{"compound": "Sr₃Ir₈Ge₇Si(001) surface", "space_group": "P4mm", "system": "slab: large", "method": "BEEF-vdW, on RPBE's structures", "adsorption energy of H by BEEF-vdW [eV]": -0.19, "adsorption energy of CO by BEEF-vdW [eV]": -0.08, "adsorption energy of H less that of CO by BEEF-vdW [eV]": -0.11}
{"compound": "Ni2NbSn", "space_group": "Fm-3m", "system": "(110) surface, slab: large", "method": "BEEF-vdW, on RPBE's structures", "adsorption energy of H by BEEF-vdW [eV]": -0.62}